First-principles data

RPA@r²SCAN run on Mo₂V (P3̄m1) finished: formation energy = -0.1 eV atom⁻¹
DD-r²SCANH+SOC run on Au₂PRbSe₄ (I222), +2.25% biaxial strain in the (001) plane, other dimensions held finished: computed bandgap energy = 2.7 eV
HSE06 run on AlMnNiRh (Pmmm), on the lattice of MnRhNiGa finished: computed bandgap energy = 0.0 eV
PBEsol run on Pb₄Ti₇ (R3̄m), on the lattice of Ti7Sn4 finished: DOS near EF (about ±0.4 eV) = 0.994 states/eV per atom
PBEsol+D3(BJ) run on Mg2SbP3 (Cmc21) finished: electron band mass = 0.39 m₀
PBEsol run on BaMgIn3 (I-4m2), at 1 GPa finished: DOS near EF (about ±0.2 eV) = 0.315 states/eV per atom
PET-MAD-S 1.6 (machine-learned potential) run on Hg₃Sb₄Sc₂ (P4̄3m), +2.4% uniaxial strain along [110] finished: energy relative to the unstrained structure = 2.631 meV per atom, uniaxial normal stress (compression negative) = 1.010 GPa
r²SCAN run on NiSnTi (F4̄3m), on the lattice of ZrNiSn finished: net magnetization = 0.0 μB per atom